At the r2SCAN+SOC level, BiSbO4 in Cmmm shows a calculated bandgap of 1.15 eV.

At the DFT (PBEsol) level, ZrNi6Si6 in P6/mmm, #191 ([0001] axis strained uniaxially by +1.5%) shows a calculated bandgap of 0.00 eV.

In experiments on ZrO2 (phase not stated), the band gap is 5.8 eV. According to DFT (LDA), ferroelectric orthorhombic zirconium oxide has a calculated bandgap of 3.74 eV.

At the DFT (LDA) level, Cr3TaCN3 in P3m1, #156 ([0001] axis strained by +1.6%, remaining dimensions unchanged) shows a calculated bandgap of 0.00 eV.

According to DFT (PBEsol), AgIn4 in I4/mmm has a calculated bandgap of 0.00 eV.

At the DFT (PBEsol) level, Ni3Cu3Sn2 in Amm2, #38 (+3.6% (001) biaxial strain, out-of-plane dimension fixed) shows a calculated bandgap of 0.00 eV.

According to HSE06@PBE, Ga7AlP3As5 in Pm, #6 has a calculated bandgap of 1.83 eV.

At the DFT (PBE) level, In4Ga2P3As3 in Cm (-0.5% biaxial strain in the (001) plane) shows a calculated bandgap of 0.00 eV.